First-principles data

Gd2CuO4 (#139) by r²SCAN+D3 => spin contribution to the Gd magnetic moment 6.84 Bohr magnetons, spin contribution to the Cu magnetic moment 0.48 Bohr magnetons
GdScS3 (Pnma) by AM05 => spin contribution to the Gd magnetic moment 6.88 Bohr magnetons
CsGdZnTe3 (#63) by BEEF-vdW => spin contribution to the Gd magnetic moment 6.89 Bohr magnetons
GdCd4O(BO3)3 (#8) by vdW-DF3-opt2 => spin contribution to the Gd magnetic moment 6.78 Bohr magnetons
GdRh (#221) by r²SCAN0 => spin contribution to the Gd magnetic moment 7.23 Bohr magnetons, spin contribution to the Rh magnetic moment 0.82 Bohr magnetons
GdRu2 (P63/mmc) by r²SCANh => spin contribution to the Gd magnetic moment 7.28 Bohr magnetons, spin contribution to the Ru magnetic moment 0.89 Bohr magnetons
Gd5Si3 (#193) by revPBE+D3 => spin contribution to the Gd magnetic moment 7.17 Bohr magnetons
hcp Gd by RPBE => spin contribution to the Gd magnetic moment 7.41 Bohr magnetons; vs measured: ordered moment 6.44 μB (single crystal, for Gd, local 4f moment by spin density integration, below saturation at unstated measurement temperature, excludes conduction electron polarization, polarized neutron diffraction)
NaCl-type GdAs by optB88-vdW => spin contribution to the Gd magnetic moment 6.93 Bohr magnetons
BaGd2ZnO5 (#62) by HSE06+D3 => spin contribution to the Gd magnetic moment 6.87 Bohr magnetons
GdAl2 (Fd-3m) by r²SCAN0 => spin contribution to the Gd magnetic moment 7.36 Bohr magnetons
GdPd3 (#221) by AM05 => spin contribution to the Gd magnetic moment 6.92 Bohr magnetons
huntite-type GdFe3(BO3)4 by r²SCAN+rVV10 => spin contribution to the Gd magnetic moment 6.90 Bohr magnetons, spin contribution to the Fe magnetic moment 3.94 Bohr magnetons
orthorhombic GdScO3 by r2SCAN => spin contribution to the Gd magnetic moment 6.69 Bohr magnetons
GdAg2 (#139) by r²SCAN0 => spin contribution to the Gd magnetic moment 7.17 Bohr magnetons
Ba2GdInTe5 (#36) by revPBE => spin contribution to the Gd magnetic moment 6.91 Bohr magnetons
GdRh2Si2 (#139) by r²SCAN+D4 => spin contribution to the Gd magnetic moment 7.14 Bohr magnetons
Ba3Gd2P4S16 (#60) by r²SCANh => spin contribution to the Gd magnetic moment 7.00 Bohr magnetons
Ba2GdInSe5 (#36) by r²SCAN+rVV10 => spin contribution to the Gd magnetic moment 6.98 Bohr magnetons
GGG (Gd3Ga5O12) by HSE06 => spin contribution to the Gd magnetic moment 6.89 Bohr magnetons
LiGdF4 (I41/a) by vdW-DF-cx => spin contribution to the Gd magnetic moment 6.83 Bohr magnetons
CsGdHgSe3 (#63) by r2SCAN => spin contribution to the Gd magnetic moment 6.98 Bohr magnetons
CsGdCdSe3 (#63) by BEEF-vdW => spin contribution to the Gd magnetic moment 6.88 Bohr magnetons
perovskite GdMnO3 by PBEsol => spin contribution to the Gd magnetic moment 6.75 Bohr magnetons, spin contribution to the Mn magnetic moment 3.18 Bohr magnetons